Computed values

Ba3Ir2O7 [I4/mmm] | DFT-r2SCAN | largest atomic magnetic moment 0.36 Bohr magnetons | volume magnetization μ_0M 0.00 T | magnitude of the spin polarisation of the Fermi-level density of states 0.00 % | energetic preference for ferromagnetism over the lowest-lying alternative ordering -6 meV per magnetic atom
CuFeO3 [P212121] | r2SCAN+U+rVV10 | cell volume per atom 10.2 Å³ per atom
(1 1 -1) AuInI4 surface [P21/m] | r2SCAN+rVV10 | surface energy 0.15 J/m^2
(1 0 0) Cs2AgF4 surface [Cmce] | DFT-r2SCAN | ionization potential (IP) 4.44 eV
cupromolybdite (Cu3Mo2O9) | DFT-r2SCAN | bulk elastic modulus 56 GPa
Ba2CaI6 [P21/c] | DFT-r2SCAN | cell volume per atom 43.7 Å³ per atom
LiScO2 [P4/nmm] | DFT-r2SCAN | heat of formation -3.04 eV per atom
(0 1 0) MnPt5 surface [Cmmm] | DFT-r2SCAN | surface energy 1.89 J/m^2
ZnSnAsP [I212121] | r2SCAN+rVV10 | mass density 5.10 g cm⁻³ | energy relative to competing phases 5 meV per atom | energy of cohesion 3.19 eV per atom
ZrVI6 [P-31m] | DFT-HSE06 | theoretical energy band gap 2.14 eV
Mn3Pd5 [Cmmm] | DFT-r2SCAN | shear modulus G 63 GPa | Young's modulus 166 GPa
CaLa2Ag4Zn2Al5 [Immm] | DFT-r2SCAN | bulk elastic modulus 74 GPa
CaNi5 [P6/mmm] | DFT-PBEsol | cell volume per atom 13.2 Å³ per atom
(0 1 0) Cu2InSe2S surface [Cmc21] | DFT-r2SCAN | surface energy 0.41 J/m^2
Fe4CoAl2 [R-3m] | DFT-r2SCAN (remark: not an altermagnet) | spin polarisation of the current along its most favourable direction 0.00 % | max. AM spin splitting 0.00 eV | mean altermagnetic band splitting 0.000 eV
(10-10) SrCaP2 surface [P-62m] | r2SCAN+rVV10 | surface energy 1.13 J/m^2